Calculated properties

reaction MoCp2* + O* → Mo(cyclo[CCHCHCHCH])(Cp)* + OH* on Mo(321) by rev-vdW-DF2 (remark: this method missed its lab check; the barrier may be far too high, as the path may not begin at the reactant's lowest pose) -> activation barrier from the separately adsorbed reactants 1.57 eV
reaction Ru(EtCp)2* + O* → Ru(cyclo[C(CH2CH2)CHCHCHCH])(EtCp)* + OH* on Ru(10-11) by RPBE//rev-vdW-DF2 -> activation barrier from the separately adsorbed reactants 1.90 eV